Calculated properties

Ag2Al (P21/m) by r²SCAN+SOC (remark: doubtful: it includes the strain energy of another functional's geometry) → formation enthalpy -0.05 eV/atom